In2AlN3 (#164), at a pressure of 8 GPa by DFT (LDA) -> electron effective mass 0.28 m_e
HfSnSe4, freestanding sheet, uniaxial strain of +2% parallel to the shortest primitive vector, no Poisson relaxation by SevenNet-0 (machine-learned potential) -> energy relative to the unstrained cell 2.214 meV/atom, uniaxial stress, positive in tension 0.821 N/m